Calculated properties

crystal, space group, case, method, remark, result
NiPtGe2(010) slab, Pmc21, t_film = 12.1 Å, GGA-PBEsol, -, density of states within about 0.2 eV of the Fermi level 0.564 states/eV per atom
Si3CGe2, I-4m2, "Al substituting for Si (AlSi) (next to 4 Ge), 16.7% Al substitution", GFN1-xTB (tight binding), -, density of states within about 0.4 eV of the Fermi level 0.247 states/eV per atom
SnSi4C5, Cm, -, GFN1-xTB (tight binding), doubtful, hole mass (harmonic mean over directions) 0.921 m_e
MgHgZnTe3, P3m1, "(11-20) surface, 6.7 Å film", r²SCAN, -, surface energy 0.3 J/m²